Computed values

DFT (PBEsol) predicts that Ti2Fe2Rh2AlGa (P-4m2) has an elastic constant C33 of 371.7 GPa, an elastic constant C44 of 119.5 GPa, a Poisson's ratio (Hill average) of 0.270, a longitudinal speed of sound in a polycrystal of 6.731 km/s, a transverse speed of sound in a polycrystal of 3.777 km/s and an elastic Debye temperature of 534.9 K.
r2SCAN meta-GGA predicts that Zr2AlO (P6_3/mmc) has an elastic constant C33 of 233.7 GPa, an elastic constant C44 of 105.3 GPa, a Poisson's ratio (Hill average) of 0.256, a longitudinal speed of sound in a polycrystal of 6.728 km/s, a transverse speed of sound in a polycrystal of 3.853 km/s and an elastic Debye temperature of 505.7 K.